Calculated properties

With SevenNet-0 (machine-learned potential), we obtain for Au1 Ga1 U1 (No. 194) an energy of formation of -0.34 eV/atom.
With HSE06+D3, we obtain for Ga1 In1 S1 Se1 (No. 160) a calculated band gap of 1.58 eV.
With SevenNet-l3i5 (machine-learned potential), we obtain for NaInCr2O8 (C2/m) a lowest optical phonon at the zone centre (negative if imaginary) of 84.55 cm⁻¹.
Calculations on As4 Ca1 Ga2 Sr2 (No. 12) with HSE12s yield a calculated band gap of 0.38 eV.
Calculations on Co1 Fe3 Ni4 (No. 123) (+3% shear strain between [100] and [001]) with r2SCAN yield a net moment of 1.65 μB/atom.
Calculations on Al4 Cu1 Ni5 (No. 123) with PBEsol yield a bulk modulus of 178 GPa.
With r2SCAN+rVV10, we obtain for C4 Cl3 Co1 Ge1 O4 (No. 146) (on the lattice of C4Cl3CoO4Sn) a mean electron mass of 2.56 m_e.
Calculations on Al1 O8 Ta2 Y1 (No. 3) with r2SCAN yield a density of 7.292 g/cm³, a mean distance to the nearest neighbour of 1.939 Å, a lattice constant a of 4.795 Å, a lattice constant b of 5.648 Å, a lattice constant c of 5.095 Å and a β of the conventional cell of 91.44 °.
With PBEsol, we obtain for O6 Sn1 Ta2 (No. 15) (-4.5% biaxial strain in the (010) plane, other dimensions held) (remark: doubtful: two programs disagree under PBEsol) an energy relative to the unstrained cell of 46.92 meV/atom.
Calculations on Ag8 Cu1 La10 Zn1 (No. 139) with PBEsol yield a density of states within about 0.4 eV of the Fermi level of 1.065 states/eV per atom.
With LAK, we obtain for Au2 Ga2 Hf1 Mg2 (No. 166) a density of states within about 0.2 eV of the Fermi level of 0.343 states/eV per atom.
Calculations on Al1 Cu2 Se4 Tl1 (No. 40) with PBEsol yield an energy relative to the I-42m order of 29.01 meV/atom.